1. otherwise clean In0.5Ga0.5As(110), reaction H* + H* → H2(g) (recombinative desorption) at two bonded surface atoms (Ga-H and As-H), 1.46 nm² cell: r2SCAN+rVV10 (remark: one random arrangement of the alloy) ZPE correction to Ea -0.08 eV, ZPE(separated products) − ZPE(initial state) -0.11 eV
2. CdTe, rhenium-on-cadmium substitution (ReCd), net spin 4 μB at charge +1 and 5 μB at charge 0, in a metastable form at charge +1: DD-r2SCAN (remark: such barriers missed their lab check, and real ones can be far lower) classical barrier for electron capture at charge state +1 (configuration-coordinate diagram) 0.43 eV, Marcus barrier height for electron trapping at the defect with charge +1 0.48 eV, non-radiative hole-capture barrier by Marcus theory, starting from charge state 0 0.11 eV
3. clean (101)-oriented anatase-type TiO2 surface, F atom (bonded to B; one of 2 alike) of intact adsorbed BF3, coverage 0.86 per nm²: r2SCAN ΔSCF on r2SCAN+rVV10 geometries (remark: not checked against measurements) F 1s binding energy shift relative to F bonded to B in gas-phase BF3 -3.87 eV, initial-state contribution to the F 1s core-level shift relative to F bonded to B in gas-phase BF3 -2.13 eV, F 1s core-level shift minus its initial-state part, relative to F bonded to B in gas-phase BF3 -1.74 eV
4. AlH(CH3)2F(ads) → Al(CH3)2F(ads) + H(ads) on RuAl(110) with mixed Al/Ru termination: rev-vdW-DF2 (remark: this method puts whole depositions too far uphill) surface reaction energy ΔE, each adsorbate in its own cell -0.67 eV
5. hydroxylated monoclinic HfO2(-111), with 2.3 terminal OH and 2.3 bridging OH per nm², C atom (in C4H12N2Sb; bonded to 3 H and N; 1.1 Å above the adsorbate-free surface's top heavy atom; one of 3 alike) of the adsorbed product of the step O-H* + Sb(NMe2)3 → O-Sb(NMe2)2* + HNMe2, coverage 0.76 per nm²: PBEsol ΔSCF on r2SCAN+rVV10 geometries (remark: not checked against measurements; the product may have lower forms; less sure, as electrons probably drifted into a level that the hole pulls down) core-level C 1s binding-energy shift (relative to C bonded to 3 H and N in gaseous Sb(NMe2)3) -0.20 eV
6. tetragonal SrTiO3, cobalt-on-titanium substitution (CoTi), net spin 4 μB at charge -1 and 3 μB at charge -2: DD-r2SCAN (remark: depends on the cell's size; may include a distortion of the host itself; such values missed their lab check) emission FWHM at 0 K for electron capture in charge state -1 0.56 eV, PL band width W(0 K) for hole capture by the -2 state 0.51 eV
7. clean Cu(111) surface, O atom (in CO; bonded to C) of the adsorbed product of the step Ni(CO)4 → Ni(CO)3* + CO*, coverage 1.14 per nm²: RPBE ΔSCF on r2SCAN+rVV10 geometries (remark: its lab check passed, but had no case like this; the product may have lower forms) binding energy of the O 1s photoemission line (zero at the Fermi level, calibrated using one measured line) 531.30 eV
8. clean InAs(111)B-(2×2) surface, neutral Si atom on In's site, 1.92 nm² cell: r2SCAN+rVV10 (remark: this method missed its lab check) ΔE_seg(L6→L2), negative for favourable segregation -0.34 eV, segregation energy to the 4th atomic layer from the 6th (negative = energetically favored) 0.13 eV
9. the reaction Ni(CH3N(CH3)CH2C(CH3)O)(dmap)* → Ni(dmap)* + CH3N(CH3)CH2C(CH3)O* on Al-terminated NiAl(100), dmap: 1-dimethylamino-2-propoxide: harmonic transition-state theory on RPBE//rev-vdW-DF2 (remark: close to its periodic image, so may depend on the cell's size; an earlier saddle may be higher) log10 of the forward rate constant in s⁻¹ at 200 °C 7.2, log10 of the forward rate constant in s⁻¹ at 300 °C 8.2, log10 of the forward rate constant in s⁻¹ at 400 °C 9.0
10. (10-10) surface of GaN with one NH2 bonded to each outermost gallium atom and one H to each outermost nitrogen atom, etch step *Ga + *NH2 + HF(g) + NH3(g) → *Ga-F + NH3(g) + NH3(g) (HF turning NH2 into NH3, with NH3 as the proton's relay), 0.99 nm² cell: HSE06-D3(BJ)//r2SCAN+rVV10 (remark: not checked against measurements) E_coads (both molecules before reaction, negative when bound) -1.12 eV, energy of reaction for infinitely separated reactants and products -0.84 eV, E(adsorbed products) − E(separated reactants) -0.99 eV, E_des (both gaseous products together) 0.16 eV
11. non-crystalline In-Zn oxide of metal composition In:Zn = 1:5, Zn atom (bonded to 3 O; 3.05 Å from the defect) at an O vacancy (charge 0; the missing O was bonded to 1 In and 3 Zn; nearest metals Zn at 1.7 Å, Zn at 1.9 Å, Zn at 2.0 Å, In at 2.6 Å and Zn at 3.1 Å): r²SCAN (remark: such values missed their lab check; a learned potential made the glass; it may ionize in a larger cell) C_Q(⁶⁷Zn) 49.7 MHz, asymmetry parameter η of the electric field gradient tensor 0.78
12. amorphous Ga-Zn oxide (Ga:Zn = 1:2), O atom (neighbours Ga at 1.84 Å (which has 4 O), Zn at 1.91 Å (4 O), Ga at 1.94 Å (5 O)), defect-free, quenched sample 4, 1 eV broadening, energy scale calibrated to ZnO's measured peak: r2SCAN with a full core hole (remark: not checked against measurements; a learned potential made the glass) height of the only peak in the O K-edge absorption cross-section 1.06 Mb
13. interstitial Cl in amorphous In-Ga-Zn oxide (In:Ga:Zn = 5:1:6), mean over sites, Fermi level at the conduction band minimum, against ½Cl2: HISS (remark: a learned potential made the glass; not checked against measurements) ΔEf (charge -1) -1.11 eV
14. elementary step Al(CH3)2ClF* → Al(CH3)2Cl* + F* on D0₂₃-type ZrAl3(110) with Al termination: harmonic transition-state theory on optB88-vdW//rev-vdW-DF2 (remark: the same calculation in rev-vdW-DF2 missed its lab check on barriers) log10 of the forward rate constant in s⁻¹ at 200 °C 2.6, log10 of the forward rate constant in s⁻¹ at 300 °C 4.4, log10 of the forward rate constant in s⁻¹ at 400 °C 5.7, log10 of the reverse rate constant in s⁻¹ at 300 °C, per site at unit coverages 7.3
15. reaction TaCpN* + H* → TaN* + CpH* on N-terminated ε-TaN(10-11): harmonic transition-state theory on rev-vdW-DF2 (remark: this method missed its lab check on barriers; the saddle is only one stage's, and another may be higher; DFT didn't follow the whole path) base-10 logarithm of the per-site forward rate constant in s⁻¹ at 200 °C and unit coverages -20.5, base-10 logarithm of the per-site forward rate constant in s⁻¹ at 300 °C and unit coverages -14.7, base-10 logarithm of the per-site forward rate constant in s⁻¹ at 400 °C and unit coverages -10.6, log10 of the reverse rate constant in s⁻¹ at 300 °C, per site at unit coverages -1.0
16. zinc blende AlN with Zn on 12.5% of the cation sites and Ge on 12.5% of the cation sites, stress-free, one quasi-random Al36Zn6Ge6N48 cell: r2SCAN+rVV10 average volume per cation 21.25 Å3